Simulation summary

Formula	Case	Theory	Remark	Bond length d(O-O) [angstrom]	Bond length between adsorbate O and surface C [angstrom]	Vertical distance above the highest heavy atom of the adsorbate-free surface [angstrom]
OCH3-terminated α-cristobalite SiO2(101) (4.9 OCH3/nm²)	O atom (in HO2; bonded to O, and to C of the surface) of reacted O2 (turned into HO2 (with H from the slab, on C)), coverage 0.61 per nm²	r2SCAN+rVV10	other products may be lower	1.46	1.40	-0.1